DFT results

| compound | space group | case | method | remark | calculated band gap Eg [eV] |
|---|---|---|---|---|---|
| Al2Ir2FeMnNb2 | P-4m2, No. 115 | +1.5% biaxial strain in the (001) plane, other dimensions held | HSE06 | - | 0.00 |
| Na6Cs3SbAs2O12 | I222, No. 23 | +1.5% shear strain between [010] and [001] | HSE06 | - | 4.63 |
| Bi4Te4SeS | P2/m, No. 10 | -2.25% uniaxial strain along [010], other dimensions held | r2SCAN+D3(BJ) | - | 0.57 |
| dry ice (CO2) | - | - | DD-RSH-CAM | - | 12.59 |
| W2SO5 | P4mm | +1.2% shear strain between [001] and [110] | HSE12 | - | 1.97 |
| C14H12Br4 | P-1 | - | HSE06+D3 | - | 3.39 |
| Pb5GeO8 | P-1, No. 2 | -2% biaxial strain in the (001) plane | rev-vdW-DF2 | - | 2.22 |
| MgCdHg2S4 | R3m | - | HLE17 | - | 1.19 |
| Zr2Hf2C3O | R-3m, No. 166 | at 15 GPa | LDA | - | 0.00 |
| SnAu6Sr2 | Fm-3m, No. 225 | - | PBEsol | - | 0.00 |
| PtNiSi4 | P21212, No. 18 | on the lattice of NiPtGe4 | r²SCAN | - | 0.00 |
| SnCd2Ag4GeS8 | Pm, No. 6 | at 1.5 GPa | r2SCAN0 | - | 2.55 |
| Ag2HgMg3 | P4/mmm, No. 123 | - | M06-SX | - | 0.00 |
| MgSc2Te4 | Ama2 | - | v2-sregTM | - | 1.61 |
| IrMgRbCl6 | P312, No. 149 | - | DD-r2SCANH | - | 5.67 |
| AlGaIn5N7 | R3m, No. 160 | -1% uniaxial strain along [0001] | HSE06 | - | 1.71 |
| SrBa4O5 | I4/m, No. 87 | - | rSCAN | - | 2.50 |
| alpha-V2Zn2O7 | - | on the lattice of Ni2V2O7 | PBEsol | - | 2.32 |
| CH2As4 | P1, No. 1 | - | HSE06+D3 | - | 1.70 |
| NbTi2RuN4 | R3m, No. 160 | - | r²SCAN | - | 0.00 |
| VFeP2O8F2 | P-1, No. 2 | - | HSE06 | - | 2.38 |
| InFe6Ge | P4/mmm, No. 123 | - | HSE06 | doubtful: it relaxed to a cell whose proportions differ from the given one's by over 8% | 0.00 |
| AlLiO2 | I-42d, No. 122 | I-4 order | SOGGA11-X | - | 9.24 |
| Ge6SSeTe4 | P-3m1, No. 164 | - | HSE06 | - | 0.53 |